According to PBEsol on HSE06 geometries, a niobium-for-aluminum substitution (NbAl) in α-Al₂O₃ (R-3c, No. 167) (charge 0, spin 1, about C3 symmetry, nucleus: Al with 6 O at 1.84 to 2.01 Å, 2.78 Å from the atom with the most spin) (remark: the isotropic part lacks core polarization) has an a_iso(²⁷Al) of -1.29 MHz and a ²⁷Al anisotropic hyperfine constant b (A∥ = a + 2b) of 0.55 MHz.
According to hybrid DFT (HSE06), C on N's site next to S on N's site in wurtzite AlN (P63mc) (charge +1, spin 1/2, about Cs symmetry, nucleus: Al with 3 N at 1.87 to 1.89 Å and 1 C at 2.03 Å, 2.03 Å from the atom with the most spin) (remark: the isotropic part lacks core polarization) has an a_iso(²⁷Al) of 46.0 MHz and a ²⁷Al anisotropic hyperfine constant b (A∥ = a + 2b) of 15.5 MHz.